Computed values

At the HSE06 + transition-state theory with r²SCAN prefactors level, interstitial H in amorphous In-Ti oxide (In:Ti = 5:1) (mean over samples) (remark: a learned potential made the glass; the activation energy is too high, to judge by measurements on In-Ga-Zn oxides) shows a log10 of the defect's diffusivity in cm²/s (charge +1, at 100 °C) of -18.4, a log10 of the defect's diffusivity in cm²/s (charge +1, at 200 °C) of -14.8, a log10 of the defect's diffusivity in cm²/s (charge +1, at 300 °C) of -12.4 and a log10 of the defect's diffusivity in cm²/s (charge +1, at 400 °C) of -10.7. At the PBE0-D3(BJ)/SMD//B3LYP-D4 level, aqueous Sn-O scission with HF as the etching species (Sn(OH)-OSnOH cluster for SnO) (plus 3 explicit H2O, etchant conc. 1 M, route beginning with attachment of the incoming group to the metal) (remark: this method missed its lab check; includes the metal's uptake of water; the metal may hold too few waters; forms with a further bridge, which can be much lower, were left out) shows a Gibbs energy of the reactant complex relative to the separated reactants (25 °C) of -88.2 kJ/mol, a Gibbs energy of the first transition state relative to the separated reactants (Sn-F forms, 25 °C) of -73.3 kJ/mol, a Gibbs energy of the intermediate relative to the separated reactants (with the bond whole and a new group other than water on the metal, 25 °C) of -109.3 kJ/mol and a Gibbs energy of the product complex relative to the separated reactants (25 °C) of -83.2 kJ/mol. According to PBEsol on HSE06 geometries, an O vacancy (charge +2; 1.8 Å into the amorphous HfO2 from the interface; nearest its centre are O at 1.8 Å, Hf at 2.2 Å and O at 2.4 Å) in a stack of HfO2 on InGaZnO4 (both amorphous) (remark: atoms' shifts narrowly missed their lab check; one small model of the interface) has an initial-state O 1s binding-energy shift caused by the defect (one atom 2.7 Å from the defect's centre) of 0.49 eV, an initial-state O 1s binding-energy shift caused by the defect (one atom 2.8 Å from the defect's centre, the lower in value of 2 sorts there) of 0.35 eV, an initial-state O 1s binding-energy shift caused by the defect (one atom 2.8 Å from the defect's centre, the higher in value of 2 sorts there) of 0.43 eV, an initial-state O 1s binding-energy shift caused by the defect (one atom 2.9 Å from the defect's centre) of 0.29 eV, an initial-state Hf 4f binding-energy shift caused by the defect (one atom 3.0 Å from the defect's centre) of 0.20 eV and an initial-state O 1s binding-energy shift caused by the defect (one atom 3.2 Å from the defect's centre) of 0.25 eV. At the r²SCAN level, interstitially incorporated Ga in amorphous NbN (starting positions at the largest voids, after relaxation, mean over sites) (remark: a learned potential made the glass) shows a Bader charge of Ga (at the easiest hop's saddle) of 0.38 e, a Bader volume of Ga (at the easiest hop's saddle) of 14.5 Å³, a magnetic moment of Ga (at the easiest hop's saddle) of 0 μB and a distance from Ga to its nearest atom (at the easiest hop's saddle) of 2.00 Å. According to r²SCAN on PBEsol geometries, amorphous Co2Si (melt-quenched, begun with parallel moments) (remark: this functional tends to overestimate metals' moments; a learned potential made the glass) has a mean size of an atom's magnetic moment of 0.71 μB and a largest size of an atom's magnetic moment of 1.86 μB. According to PBEsol, diffusion of the Hf_{In}-Va_{In} complex in zinc-blende indium(III) phosphide (space group No. 216) (path: the lowest for long-range travel, charge -2) has a migration barrier of 1.43 eV. At the HSE06 level, zinc-site niobium in cubic ordered Mg0.25Zn0.75Se (space group No. 215) (chemically ordered alloy) shows an emission width at 300 K (electron capture at charge +2) of 0.33 eV. At the RPBE//rev-vdW-DF2 level, the reaction vtms* → Si(CH3)3* + CH2CH* on Al/Cu-terminated η2-CuAl(001) (axes b < c < a) (vtms: vinyltrimethylsilane, SiC5H12) shows an activation barrier from the adsorbed reactant of 1.75 eV and an energy of the transition state relative to the gas-phase reactant of 1.09 eV. According to HSE06, a V_O–H complex near the m-HfO2(001)/a-SiO2 interface (at a depth of 2.0 Å in amorphous SiO2 from interface 1) (remark: one site in one model; the passivant doesn't stay bonded at the defect; includes a wider rearrangement of the stack; not checked against measurements) has a binding energy (positive if bound) relative to a free H atom (charge +2 before and after) of 0.49 eV and a binding energy (positive if bound) relative to a free H atom (Fermi level at the VBM of monoclinic HfO2) of 5.41 eV. At the r²SCAN level, nitrogen-site arsenic in wurtzite aluminium nitride (space group No. 186) (N↑ − N↓ equivalent to 1 μB at q = +1 and 0 μB at q = 0) (remark: such barriers missed their lab check, and real ones can be far lower) shows a Marcus capture barrier (hole capture at charge 0) of 0.00 eV. At the harmonic transition-state theory on optB88-vdW//rev-vdW-DF2 level, the reaction Ti(N(CH3)2)2Cl2* → Ti(N(CH3)2)Cl2* + N(CH3)2* on Al-terminated Al3Ti(110) precovered with 7.1 CH3 per nm² (slab cell with a surface area of 1.4 nm²) (remark: the same calculation in rev-vdW-DF2 missed its lab check on clean surfaces' barriers; an adsorbed state may be short-lived; the layer has a lower arrangement that the search missed; the layer rearranges into a higher form than its reference, and a lower one may exist; the search may have missed a lower arrangement of the layer; the layer is metastable; only an estimate, as no saddle converged; may be too fast, as any rise to the separated fragments isn't counted) shows a log10 of the forward rate constant in s⁻¹ (200 °C) of -24.5, a log10 of the forward rate constant in s⁻¹ (300 °C) of -18.6 and a log10 of the forward rate constant in s⁻¹ (400 °C) of -14.4. According to TASK, O_i close to the Ge(001)–GeO2 boundary (0.6 Å deep in the amorphous GeO2 measured from interface #1, number of Ge bonds 2 for charge 0 e and 2 for charge -2 e) (remark: one site in one model; shallow levels aren't counted; the defect moves or rebonds away from this site) has a stable charge across the gap of Ge of 0.00 e. According to r²SCAN+rVV10, EtOH adsorbed on bare anatase TiO2(001) (molecularly adsorbed at 0.78 per nm²) (remark: the real surface's reconstruction is left out; the surface is metastable, as it has a lower form; at best metastable, as a reacted form is lower in r2SCAN+rVV10; a bond of the surface opens) has an adsorption energy (negative if bound) of -1.19 eV. At the HSE06 level, gallium-site zinc adjacent to gallium-site tin in beta-gallia (charge +1, spin 1/2, on the Ga site with 4 O at a mean 1.84 Å and the Ga site with 6 O at a mean 2.00 Å, about Cs symmetry, nucleus: Ga with 6 O at 1.88 to 2.10 Å, 4.36 Å from the atom with the most spin, mean of 2 alike) (remark: the sign means little, as η is near 1) shows a quadrupole coupling eQVzz/h of ⁶⁹Ga of 16.7 MHz and a field-gradient asymmetry η of 0.96. At the HSE06 on r²SCAN geometries level, an O atom (bonded to 3 In; 2.90 Å from the defect) (the higher in coupling of 2 such) at interstitial H (charge -1; as H on metal; nearest metals In at 1.8 Å, In at 2.2 Å, In at 2.8 Å, Ga at 3.6 Å and In at 3.6 Å) in amorphous InGaZnO_x (In/Ga/Zn molar ratio 3/1/1) (remark: such values missed their lab check; a learned potential made the glass; the structure isn't a minimum in HSE06; usually not the lowest form at this charge; includes a lasting rearrangement of the glass) shows a quadrupole coupling C_Q of ¹⁷O of 4.96 MHz. According to rev-vdW-DF2, the band of the bend of CH bonded to two C and Pt (mixed with the rock of CH3 bonded to Pt; the 5th highest in wavenumber of 5 such; 3 modes per cell) at the reacting site after the step Pt(MeCp)Me3 → C9H15Pt* + H* (Pt(MeCp)Me3 dissociates at a C-H bond of the ring's methyl) on Ru(0001) surface with a (2×2) overlayer of O in hcp hollows at 0.25 ML coverage (1.0 nm² per periodic cell) (remark: such values missed their lab check in r2SCAN+rVV10; the product may have lower forms) has a harmonic wavenumber (intensity-weighted mean) of 787 cm-1. According to r²SCAN+rVV10, the band of the antisymmetric Si-O stretch of O bonded to C and Si (mixed with the O-C stretch of CH3 bonded to O; one mode per cell) at the reacting site after the step O-H* + Si(nPr)(OMe)3 → O-Si(OMe)3* + C3H8 on amorphous SiO2 with 4.1 OH/nm² (1.5 nm² per periodic cell) (remark: not checked against measurements; one small patch, and a learned potential made the glass; the product may have lower forms) has an infrared intensity (per cell, field normal to the surface) of 67 km/mol. According to r²SCAN, interstitial tantalum in ZB gallium(III) arsenide (q = +2, spin state 2S = 3) has a distance from Ta to Ga (the 4 nearest Ga) of 2.67 Å, a stretching force constant between Ta and Ga (the 4 nearest Ga) of 4.7 eV/Å², a distance from Ta to As (the 6 nearest As) of 2.85 Å and a stretching force constant between Ta and As (the 6 nearest As) of 2.4 eV/Å². According to r²SCAN, an In atom (bonded to 5 O at 2.07 to 2.20 Å) in amorphous In-Ga-Zn oxide (In:Ga:Zn = 1:1:2) (defect-free, quenched sample 8) (remark: such values missed their lab check, which had only other elements; a learned potential made the glass) has a quadrupole coupling C_Q of ¹¹⁵In of 233 MHz and a field-gradient asymmetry η of 0.30. According to r²SCAN on HSE06 geometries, indium-site cadmium in cubic indium sesquioxide (charge +1, spin 1, on the In site with 6 O at a mean 2.19 Å, about C2 symmetry, nucleus: O with 1 Cd at 2.15 Å and 3 In at 2.18 to 2.21 Å, 2.84 Å from the atom with the most spin, mean of 2 alike) (remark: a lower, rearranged state exists; in a test radical the isotropic part was over 25% off the all-electron value) has an isotropic ¹⁷O hyperfine coupling a of -10.9 MHz and an axial ¹⁷O hyperfine coupling b (A∥ = a + 2b) of -11.3 MHz. According to DD-PBE0 on HSE06 geometries, Al on Zr's site next to interstitial H in HfZrO4 (space group Pc) (polar orthorhombic phase, Hf and Zr in alternate (001) planes, charge +1, spin 1/2, about C1 symmetry, nucleus: Zr with 7 O at 2.04 to 2.25 Å, 2.04 Å from the atom with the most spin) (remark: a lower, rearranged state exists; the isotropic part lacks core polarization) has an axial ⁹¹Zr hyperfine coupling b (A∥ = a + 2b) of 0.60 MHz. According to PBEsol, Mg diffusion along the coincidence-site-lattice interface between Cu(111) and Ti(0001) (4:3 interface supercell, azimuthal rotation 30°, misfit strain of -0.6% and -0.6% taken up by Ti) (remark: the same calculation in r2SCAN missed its lab check; an idealized interface; may depend on the cell's width) has a migration barrier of the Mg interstitial or interstitialcy (along [-101]) of 1.34 eV and a migration barrier of the Mg interstitial or interstitialcy (along [1-21]) of 1.34 eV. According to PBEsol ΔSCF on r²SCAN+rVV10 geometries, an N atom (bonded to N and C, and to Ge of the surface) of intact adsorbed benzotriazole on bare Ge(100), with buckled dimers (p(2×2)) (coverage 0.78 per nm²) (remark: its lab check passed, but had no case like this; less sure, as electrons probably drifted into a level that the hole pulls down) has a core-level N 1s binding energy (from the vacuum level of the adsorbate-free surface, calibrated to one measured line) of 405.71 eV. At the LAK on r²SCAN geometries level, an O atom (bonded to 2 In and 1 Ga; to 3 In and 1 Ga without the defect; 2.58 Å from the defect) at interstitial H (charge -1; as a hydroxyl; nearest metals Ga at 2.5 Å, Zn at 2.7 Å, In at 2.7 Å, Ga at 3.0 Å and In at 3.0 Å) in amorphous InGaZnO_x (In/Ga/Zn molar ratio 1/4/1) (remark: such values missed their lab check; a learned potential made the glass; it may ionize in a larger cell; metals trap two of the electrons, and in HSE06 such forms are almost never as stable as charge +1; includes a lasting rearrangement of the glass) shows a quadrupole coupling C_Q of ¹⁷O of 3.68 MHz.